a-InGaZnO4 at a low density of 5.24 g/cm³, 96 O atoms, pristine, quenched model 5 / r²SCAN (remark: such values missed their lab check; a learned potential made the glass) / overall mean magnitude of the ¹⁷O NMR quadrupolar coupling C_Q 4.03 MHz / mean absolute ¹⁷O quadrupolar coupling constant C_Q over the 62 sites coordinated by 3 metal atoms 4.80 MHz / mean absolute ¹⁷O quadrupolar coupling constant C_Q over the 33 sites coordinated by 4 metal atoms 2.57 MHz